{"compound": "Pt(111)/wz-Al0.67Sc0.33N(0001)/Pt(111) heterostructure under short-circuit conditions", "system": "8 cation planes thick, ordered alloy with zigzag chains of the rarer cation, fcc Pt strained to fit the film, abrupt single-domain model, polarized from bottom to top, with one added N atom in the layer of cation plane 4 from the bottom, one per 55 Å², neutral cell, planes counted from the interface that the polarization points away from", "method": "r²SCAN+rVV10", "remark": "not checked against measurements", "DOS at the Fermi level in cation layer 7 [per eV per cation]": 0.011, "DOS at the Fermi level in cation layer 8 [per eV per cation]": 0.017}